{"formula": "monoclinic InGa2N3", "sg": "#8", "case": "-1.5% biaxial strain in the (001) plane", "xc": "PBEsol", "direction-averaged hole mass mh (harmonic mean) [mₑ]": 0.294, "strain energy [meV/atom]": 6.420, "mean in-plane normal stress in the tension-positive convention [GPa]": -5.382}